elemental rhodium by optB88-vdW -> bulk modulus 260 GPa; vs experiment: bulk modulus = 270.4 GPa (measurement temperature between 1 and 300 K)